r²SCAN predicts that Li2CuZn [Fm-3m] has an E_form of -0.02 eV per atom.
r²SCAN predicts that the (011) Ir1 Re1 Si2 surface [No. 4] (remark: on the first side of (011), nearest to Ir and Re) has a final-state energy for CH4 dissociation onto adjacent sites (r2SCAN) of 0.25 eV.
r²SCAN predicts that the (10-12) Ba1 Cu1 Si1 surface [No. 194] has a specific surface energy of 0.65 J m⁻².
r2SCAN+rVV10 predicts that Ac2AgS [Cmcm] has a volume per atom of 30.2 A^3/atom.
r²SCAN gives VRu3Ir2 [Cmcm] a volume per atom of 13.6 A^3/atom.
r²SCAN gives the (100) Ag4 Al7 Ga1 Na4 O16 surface [No. 1] a specific surface energy of 1.25 J m⁻².
r²SCAN gives Ni5 Ta1 [No. 216] an E_form of -0.21 eV per atom.
r²SCAN gives the (010) surface of LiAg3Ta4O12 [Pm] a specific surface energy of 1.05 J m⁻².
r²SCAN gives the (10-14) Al1 Li1 O6 Ti2 surface [No. 146] a specific surface energy of 1.25 J m⁻².
r²SCAN predicts that Ir14 Ru13 [No. 225] has a volume per atom of 13.9 A^3/atom.
r²SCAN predicts that the (112) Ni1 P1 Ta1 surface [No. 62] (no spin) has a specific surface energy of 1.74 J m⁻².
PBEsol predicts that Ge17 Se2 [No. 166] has a volume per atom of 23.2 A^3/atom.
r2SCAN+rVV10 gives B3 C1 Hg1 K2 N2 [No. 5] a density of 3.36 g/cm^3, a decomposition energy (negative if stable) of 54 meV/atom, a cohesive energy of the solid of 5.03 eV per atom and a DOS at the Fermi level of 0.29 per eV per atom.
r2SCAN+rVV10 gives NdSI [Pca21] a B0 of 48 GPa.
HSE06 predicts that Al6 As11 In6 Sb1 [No. 1] has a computed E_gap of 1.47 eV.
HSE06 predicts that Ag8 Ge1 S6 [No. 33] has an E_form of -0.24 eV per atom. When it is measured, the formation enthalpy is -310 kJ/mol (298 K, EMF).
r2SCANh predicts that Al2 Fe4 Ti1 W1 [No. 123] has a computed direct band gap of 0.98 eV, a computed band gap with SOC of 0.68 eV, a density of 8.85 g/cm^3 and a decomposition energy (negative if stable) of 138 meV/atom.
G0W0 with spin-orbit coupling predicts that Ac3 Sb1 Te3 [No. 198] has a computed E_gap of 1.46 eV.
r²SCAN predicts that C11 Ta5 Y6 [No. 166] (remark: the magnetic order is undecided) has a magnetization M of 0.00 μB per atom.
r²SCAN gives N21 Na2 Sb6 Sc24 [No. 162] a density of 4.76 g/cm^3, a decomposition energy (negative if stable) of 50 meV/atom, a cohesive energy of the solid of 5.89 eV per atom and a DOS at the Fermi level of 0.16 per eV per atom.
PBEsol gives Hf1 O3 Tl2 [No. 63] an E_form of -1.92 eV per atom.
r²SCAN gives the (1-10) Ga4 Hg4 In1 K1 S6 Se6 surface [No. 1] a specific surface energy of 0.29 J m⁻².
r2SCAN+rVV10 predicts that BiAsO3 [P21/m] has a magnetization M of 0.00 μB per atom.
r2SCAN+rVV10 predicts that CdCl2 [R-3m] has a G-modulus of 12 GPa and a Young's modulus of 30 GPa.